First-principles data

Task: estimate the r2SCAN meta-GGA result for LaYIr2Ga2 (space group P-3m1).
Answer: field gradient Vzz (Ga) 16.5 ×10²¹ V/m², field gradient's asymmetry (Ga) 0.00, quadrupole coupling size (Ga) 68.1 MHz and highest NQR line (Ga) 34.1 MHz

Task: estimate the r2SCAN+rVV10 result for Na2CeI6 (space group R-3).
Answer: field gradient Vzz (I) 9.95 ×10²¹ V/m², field gradient's asymmetry (I) 0.06, quadrupole coupling size (I) 165 MHz and highest NQR line (I) 49.6 MHz